Compound & Space group & Case & Theory & Calculated band gap [eV] \\
\hline
RhCu$_3$Ga$_3$ & #176 & (0001)-oriented surface, 8.2 Å film & HISS & 0.00 \\
NbW2Mo3 & Cmmm & (010) surface, 9.5 Å film & HISS & 0.00 \\